Calculated properties

- unsupported (100) nanosheet comprising 6 cationic layers of m-HfO2 (P21/c), NH substituted for O on both faces, 1 per face per 27 Å² cell: HSE06 on r2SCAN+rVV10 geometries (remark: not checked against measurements; sensitive to the arrangement of H) absolute electrostatic potential energy difference between the vacuum regions on either side of the slab 0.00 eV, ionisation energy change ΔIE from the bare film (bulk band-edge reference, two-face average) -1.64 eV